First-principles data

Within BEEF-vdW, the orthorhombic Ge₂Te₂S(100) surface [Cmc2₁, #36] (7.7 Å thick) is found to have a density of states within about 0.2 eV of the Fermi level of 0.415 states/eV per atom.